Simulation summary

compound  symmetry  case  functional  remark  result
monoclinic ScMnF₅  C2/c  -  PBEsol+DMFT  -  maximum long-time d-shell magnetic moment in the paramagnetic phase 4.910 μB; maximum equal-time d-shell moment 4.919 μB
monoclinic IrPb₂  C2/m  -  DFT (r2SCAN)  -  first-shell ⟨d⟩ at the Pb site 3.057 Å
alpha-strontium aluminate  -  -0.5% equibiaxial strain in (100)  DFT (r2SCAN)  doubtful  hole conductivity effective mass (directional harmonic mean) 4.547 m0
tetragonal ZnAc₂O₄  I4/mmm  -  DFT (PBEsol)  -  ΔHf -2.8 eV/atom
rhombohedral CsTmO₂  R-3m  -  DFT (PBEsol)  -  calculated energy band gap 0.0 eV
orthorhombic Bi₂SbSe₄  Imma  -  optB86b-vdW  -  calculated energy band gap 0.0 eV
Sc8MnCu2  C2/m  -  DFT (LDA)  -  DOS within ~0.4 eV of EF 1.083 states/eV per atom
orthorhombic BaTi₂O₅ (barium dititanate)  Pnma  uniaxially strained by -0.8% along [010]  DFT (PBEsol)  -  hole conductivity effective mass (directional harmonic mean) 8.612 m0; strain energy per atom 0.468 meV/atom; applied uniaxial stress (σ > 0 for tension) -1.341 GPa